DFT results

Calculations on Fe4PtNi3 (I4/mmm) (at the lattice parameters of Fe4CoNi3) with PW91 yield a magnetic moment of 1.5 μB per atom.